Simulation summary

When SrSc2O (R-3m) is calculated with r2SCAN, the energy of the cheapest swap of two unlike atoms is 0.27 eV.
We ran r2SCAN on Ta3Ge (P42/n) and found that its energy of the cheapest swap of two unlike atoms is 4.06 eV.